Computed values

RhCo, (110) film, about 9 Å thick ({100} on the underlying cubic axes), with Nb for the outermost Co; HISS; D(E) averaged from about 0.2 eV below to about 0.2 eV above E_F: 0.432 states/eV per atom; spin polarization ratio near the Fermi energy: -3.65 %; largest atomic spin magnetic moment: 2.378 μB
trigonal Ti6NO2 (space group P-31m), (11-20) face, 10.2 Å thick film; DFT-HSE06; D(E) averaged from about 0.2 eV below to about 0.2 eV above E_F: 0.438 states/eV per atom
La5RuTe4, slab model of the (001) surface, thickness ≈ 10 Å, indices referred to the ordered cell; DFT-r2SCAN; D(E) averaged from about 0.2 eV below to about 0.2 eV above E_F: 0.674 states/eV per atom
Y3Zn2Ga, slab model of the (110) surface, approx. thickness 8 Å, Sn instead of the outermost Ga; DFT-r2SCAN; D(E) averaged from about 0.2 eV below to about 0.2 eV above E_F: 0.724 states/eV per atom
monoclinic Fe2Pd8Al (space group C2/m), (100) face, 19.8 Å thick film; DFT-PBEsol; D(E) averaged from about 0.2 eV below to about 0.2 eV above E_F: 0.672 states/eV per atom; spin polarization ratio near the Fermi energy: -49.14 %; largest atomic spin magnetic moment: 3.345 μB
Zr2Zn2GaAl, (11-20) film, about 8 Å thick; DFT-r2SCAN; D(E) averaged from about 0.2 eV below to about 0.2 eV above E_F: 0.547 states/eV per atom
Li2UN2 (space group P-3m1), (11-20) surface, 3.4 Å film; DFT-PBEsol; D(E) averaged from about 0.2 eV below to about 0.2 eV above E_F: 0.952 states/eV per atom; spin polarization ratio near the Fermi energy: 73.30 %; largest atomic spin magnetic moment: 1.004 μB
tetragonal Y2SiSe (space group I41/amd), (110) face, 8.1 Å thick film; HISS (remark: doubtful); D(E) averaged from about 0.2 eV below to about 0.2 eV above E_F: 0.107 states/eV per atom
cubic TiNbMnRu (space group F-43m); OFR2; D(E) averaged from about 0.2 eV below to about 0.2 eV above E_F: 0.309 states/eV per atom; ⟨v_F⟩: 4.300 10⁵ m/s
YCu2As2 (space group P-3m1), (11-20) surface, 6.0 Å film; N12; D(E) averaged from about 0.2 eV below to about 0.2 eV above E_F: 0.663 states/eV per atom
trigonal As (arsenic) (space group P-3m1); rVV10; D(E) averaged from about 0.2 eV below to about 0.2 eV above E_F: 0.155 states/eV per atom; ⟨v_F⟩: 5.844 10⁵ m/s
orthorhombic FePtCu (space group Imm2); DFT-r2SCAN; D(E) averaged from about 0.2 eV below to about 0.2 eV above E_F: 0.483 states/eV per atom; ⟨v_F⟩: 5.290 10⁵ m/s; spin polarization ratio near the Fermi energy: -43.63 %; largest atomic spin magnetic moment: 3.276 μB
Fe2Pt3 (space group Fdd2); MS-PBEl; D(E) averaged from about 0.2 eV below to about 0.2 eV above E_F: 0.661 states/eV per atom; spin polarization ratio near the Fermi energy: -43.91 %; largest atomic spin magnetic moment: 3.194 μB
orthorhombic Ti5C4O (space group Immm), (001) face, 15.2 Å thick film; DFT (LDA); D(E) averaged from about 0.2 eV below to about 0.2 eV above E_F: 0.285 states/eV per atom
monoclinic La6Co2N (space group C2/m), (110) face, 3.7 Å thick film; DFT-HSE06; D(E) averaged from about 0.2 eV below to about 0.2 eV above E_F: 0.728 states/eV per atom
tetragonal PdPb2 (space group I4/mcm), (100) face, 6.9 Å thick film; rev-vdW-DF2; D(E) averaged from about 0.2 eV below to about 0.2 eV above E_F: 0.359 states/eV per atom
orthorhombic BaSr2Zn4 (space group Immm), (100) face, 11.0 Å thick film; r²SCAN+SOC; D(E) averaged from about 0.2 eV below to about 0.2 eV above E_F: 0.903 states/eV per atom
tetragonal MgSc4Ag5 (space group P4/mmm), (110) face, 9.4 Å thick film; DFT (LDA); D(E) averaged from about 0.2 eV below to about 0.2 eV above E_F: 0.942 states/eV per atom
CaMgPt2Al, slab model of the (100) surface, thickness: approx. 10 Å; DFT-r2SCAN (remark: doubtful); D(E) averaged from about 0.2 eV below to about 0.2 eV above E_F: 0.378 states/eV per atom
rhombohedral Mg4AuZn3 (space group R-3m), (10-10) face, 6.6 Å thick film; DFT (LDA); D(E) averaged from about 0.2 eV below to about 0.2 eV above E_F: 0.396 states/eV per atom
tetragonal Mg2LaPd2 (space group I4/mmm), (100) face, 8.2 Å thick film; DFT-PBEsol; D(E) averaged from about 0.2 eV below to about 0.2 eV above E_F: 0.473 states/eV per atom
tetragonal MgTaGe (space group P4/nmm), (100) face, 11.9 Å thick film; DFT-PBEsol; D(E) averaged from about 0.2 eV below to about 0.2 eV above E_F: 0.565 states/eV per atom
TiV5 (space group Cmmm), (100) surface, 8.6 Å film; HSE03; D(E) averaged from about 0.2 eV below to about 0.2 eV above E_F: 1.095 states/eV per atom
tetragonal Sc4In2O (space group I4/mmm), (001) face, 15.1 Å thick film; vdW-DF; D(E) averaged from about 0.2 eV below to about 0.2 eV above E_F: 0.583 states/eV per atom
trigonal AgCu3Al2 (space group P3m1); DFT-HSE06; D(E) averaged from about 0.2 eV below to about 0.2 eV above E_F: 0.247 states/eV per atom
Sc3Sb2Te, slab model of the (010) surface, thickness ≈ 12 Å, indexed as {110} in the underlying cubic cell, As substituted for the outermost Sb; SOGGA; D(E) averaged from about 0.2 eV below to about 0.2 eV above E_F: 0.745 states/eV per atom
tetragonal Nb2Te (space group P4/nmm); DFT (LDA); D(E) averaged from about 0.2 eV below to about 0.2 eV above E_F: 0.763 states/eV per atom
tetragonal HfTi2Al4 (space group I4/mmm), (101) face, 12.4 Å thick film; DFT (LDA); D(E) averaged from about 0.2 eV below to about 0.2 eV above E_F: 0.941 states/eV per atom
monoclinic Au5Zn2Al2 (space group C2/m), (010) face, 4.4 Å thick film; DFT-HSE06; D(E) averaged from about 0.2 eV below to about 0.2 eV above E_F: 0.225 states/eV per atom
hexagonal Zr4SnC2Se (space group P-6m2), (11-20) face, 8.5 Å thick film; HSE03; D(E) averaged from about 0.2 eV below to about 0.2 eV above E_F: 0.420 states/eV per atom
PtAl2 (platinum dialuminide), slab model of the (311) surface, approx. thickness 7 Å, Ni instead of the outermost Al; WC; D(E) averaged from about 0.2 eV below to about 0.2 eV above E_F: 0.427 states/eV per atom
orthorhombic Au2Ag6Sb (space group Immm), (010) face, 8.7 Å thick film; WC; D(E) averaged from about 0.2 eV below to about 0.2 eV above E_F: 0.282 states/eV per atom